O interstitial in an amorphous In-Zn mixed oxide (In:Zn = 2:1 by moles of metal), peroxide configuration when the defect charge is 0, one O coordinated to In at 2.20 and 2.26 Å, the other to In at 2.18, 2.26 and 2.31 Å
functional: DD-PBE0
remark: a learned potential made the glass; not checked against measurements, and a related check on crystals missed; a single hole may be bound too weakly; one site in one model
correlation energy U including structural relaxation: -0.39 eV

an N vacancy near the interface of Si3N4 on the polar faces of GaN, 1.4 Å into the amorphous Si3N4 from interface 2, the N face, (000-1), of GaN against Si3N4, at a site bonded to 3 Si
functional: r2SCAN
remark: one site in one model; not converged with the cell's size; the same calculation in HSE06 missed its lab check
U_eff (q = 0): -0.99 eV

interstitial hydrogen near the interface between amorphous HfO2 and the underlying amorphous InGaZn4O7, 5.8 Å from interface 2 in a-HfO2, bonded to 1 O for q = +1 and to 2 Hf for q = -1
functional: HISS
remark: one site in one model; its depth differs with its charge; the same calculation in HSE06 missed its lab check
U_eff (q = 0): -3.91 eV

molecule of O2 occupying an interstice in an amorphous oxide of In and Ga in the atomic ratio 1:1, next to a void, where at charge 0 it settles as molecular O2 in the triplet state, both O atoms lacking bonds to metal cations
functional: HSE06
remark: a learned potential made the glass; not checked against measurements, and a related check on crystals missed; one site in one model
correlation energy U including structural relaxation: 0.25 eV

+2 charged peroxide defect (self-trapped holes) in amorphous InGaZnO4 with a low density of 4.75 g cm⁻³, on atoms at most a few Å from an O site at the VB maximum, starting bond distances to Zn/Zn/In = 1.92/1.94/2.12 Å
functional: r2SCAN
remark: a learned potential made the glass; not checked against measurements, and a related check on crystals missed; a single hole may be bound too weakly; one site in one model; includes a lasting rearrangement of the glass; the holes would rather be in the valence band
correlation energy U including structural relaxation: -0.09 eV

Ge vacancy near the heterointerface of Si0.75Ge0.25 coherently grown on Si(001), in Si0.75Ge0.25, 2.1 Å from interface 1, bonded to 4 Si atoms
functional: TASK
remark: one site in one model; a nearby site is lower; a lower state of another sort isn't counted; the same calculation in HSE06 missed its lab check
U_eff (q = +1): 0.04 eV
U_eff (q = 0): 0.63 eV
U_eff (q = -1): 0.05 eV

molecular O2 trapped interstitially in an amorphous In/Ga/Zn oxide, In:Ga:Zn = 2:3:1, cavity-adjacent site, triplet η¹-O2 on In when q = 0, r(In–O) = 2.56 Å, terminal O not metal-coordinated
functional: HISS
remark: a learned potential made the glass; not checked against measurements, and a related check on crystals missed; one site in one model
correlation energy U including structural relaxation: -0.09 eV

nitrogen incorporated in place of oxygen in an amorphous In-Zn-O network (In-to-Zn ratio of 1 to 5), on a fourfold-coordinated O site with Zn neighbors at 1.96, 1.99, 2.01 and 2.09 Å in the defect-free host
functional: r2SCAN
remark: a learned potential made the glass; not checked against measurements, and a related check on crystals missed; a single hole may be bound too weakly; one site in one model
correlation energy U including structural relaxation: 0.14 eV

self-trapped holes (a peroxide at charge +2) in amorphous In-Ga-Zn oxide (In:Ga:Zn = 2:1:1), on atoms within a few Å of an O site at the top of the valence band, originally bonded to Ga at 1.94 Å, Zn at 1.95 Å, In at 2.06 Å
functional: HSE06
remark: a learned potential made the glass; not checked against measurements, and a related check on crystals missed; a single hole may be bound too weakly; one site in one model
correlation energy U including structural relaxation: -0.85 eV

regular Hf atom (as a self-trapping site) near the interface of amorphous HfO2 on amorphous SiO2, interface 1, depth 1.7 Å into a-HfO2, 6 oxygen neighbors
functional: TASK
remark: one site in one model; the same calculation in HSE06 missed its lab check
U_eff (q = -1): 0.22 eV

O vacancy near the interface between amorphous HfO2 and monolayer MoS2, HfO2 on top, interface 1, depth 4.2 Å into a-HfO2, 3 hafnium neighbors
functional: TASK
remark: one site in one model; a lower structure may be missing; the same calculation in HSE06 missed its lab check
U_eff (q = +1): -0.02 eV

interstitial O in amorphous In-Ga-Zn oxide (In:Ga:Zn = 1:3:2), at a site where it rests at charge 0 as a peroxide ion, with O bonded to Ga at 1.87 Å, Zn at 2.05 Å, and O bonded to Zn at 2.07 Å, In at 2.14 Å
functional: HSE06 (relaxed in HSE06)
remark: a learned potential made the glass; not checked against measurements, and a related check on crystals missed; one site in one model; a lower form of another sort isn't counted
correlation energy U including structural relaxation: -1.13 eV

single N-for-O substitution in an amorphous oxide with cation composition In:Ga:Zn = 3:2:1, O site originally coordinated by two Ga at 1.85 and 1.97 Å and two In at 2.25 and 2.63 Å
functional: DD-PBE0
remark: a learned potential made the glass; not checked against measurements, and a related check on crystals missed; a single hole may be bound too weakly; one site in one model; includes a lasting rearrangement of the glass
correlation energy U including structural relaxation: 0.02 eV

near-interface hydrogen interstitial in SiO2/Si(001) model 2, 5.3 Å from interface 1 in a-SiO2, bonded to 1 O for q = +1 and to 1 Si for q = -1
functional: HISS
remark: one site in one model; its depth differs with its charge; the same calculation in HSE06 missed its lab check
U_eff (q = 0): -0.81 eV

single N-for-O substitution in an amorphous oxide with cation composition In:Ga:Zn = 3:1:2, at an O site with original In–O bond lengths of 2.07, 2.13 and 2.15 Å
functional: r2SCAN
remark: a learned potential made the glass; not checked against measurements, and a related check on crystals missed; a single hole may be bound too weakly; one site in one model; includes a lasting rearrangement of the glass; in a larger cell the conduction band may take its electrons
correlation energy U including structural relaxation: 0.87 eV

interstitial oxygen near the interface between amorphous HfO2 and the underlying amorphous InGaZnO4, 0.5 Å into the amorphous HfO2 from interface 1, bonded to 1 O + 1 Zn at charge +2, bonded to 1 Hf + 1 In + 1 Zn at charge -2
functional: HSE06
remark: one site in one model; its depth differs with its charge; this method missed its lab check
U_eff (q = 0): 1.63 eV

O interstitial in an amorphous In-Ga mixed oxide (In:Ga = 1:5 by moles of metal), at a site where it rests at charge 0 as a peroxide ion, with O bonded to Ga at 1.94 Å, Ga at 1.95 Å, and O bonded to Ga at 1.94 Å
functional: r2SCAN
remark: a learned potential made the glass; not checked against measurements, and a related check on crystals missed; a single hole may be bound too weakly; one site in one model; includes a lasting rearrangement of the glass
correlation energy U including structural relaxation: -0.79 eV

molecule of O2 occupying an interstice in an amorphous oxide of Ga and Zn in the atomic ratio 1:5, site next to a void, relaxing at q = 0 to triplet O2 with one O–Zn bond of 2.47 Å and no metal bond on the other O
functional: HSE06
remark: a learned potential made the glass; not checked against measurements, and a related check on crystals missed; one site in one model; includes a lasting rearrangement of the glass
correlation energy U including structural relaxation: -0.14 eV

interstitial O in amorphous Ga2O3, at a site where it rests at charge 0 as a peroxide ion, with O bonded to Ga at 1.88 Å, Ga at 2.15 Å, and O bonded to Ga at 1.98 Å, Ga at 2.08 Å
functional: DD-PBE0
remark: a learned potential made the glass; not checked against measurements, and a related check on crystals missed; a single hole may be bound too weakly; one site in one model
correlation energy U including structural relaxation: -0.74 eV

single N-for-O substitution in an amorphous oxide with cation composition In:Ga:Zn = 2:2:1, averaged over sites
functional: r2SCAN
remark: a learned potential made the glass; not checked against measurements, and a related check on crystals missed; a single hole may be bound too weakly
correlation energy U including structural relaxation: 0.43 eV

O_i in a-In-Ga-Zn-O (In:Ga:Zn = 10:1:1), peroxide dumbbell when relaxed at charge 0, O–In 2.12 Å and O–Ga 2.15 Å at one end, O–In 2.17/2.18 Å at the other
functional: DD-PBE0
remark: a learned potential made the glass; not checked against measurements, and a related check on crystals missed; a single hole may be bound too weakly; one site in one model; a lower form of another sort isn't counted
correlation energy U including structural relaxation: -0.71 eV

a Si dangling bond (backed by three C) near the interface of SiO2 on 4H-SiC(1-100), 0.4 Å into the 4H-SiC from interface 2
functional: HISS
remark: one site in one model; a nearby site is lower; a lower state of another sort isn't counted; the same calculation in HSE06 failed its lab check
U_eff (q = 0): 0.63 eV

missing N atom near the interface of amorphous Al2O3 with amorphous Si3N4, 0.2 Å from interface 2 in a-Si3N4, coordinated by 2 Al and 2 Si
functional: HSE06
remark: one site in one model; this method missed its lab check
U_eff (q = 0): 0.57 eV

holes self-trapped as a peroxide in the +2 charge state in amorphous indium gallium oxide (In:Ga atomic ratio 1:2), on atoms within a few Å of an O site at the top of the valence band, originally bonded to Ga at 1.81 Å, Ga at 1.86 Å
functional: DD-PBE0
remark: a learned potential made the glass; not checked against measurements, and a related check on crystals missed; a single hole may be bound too weakly; one site in one model
correlation energy U including structural relaxation: -0.42 eV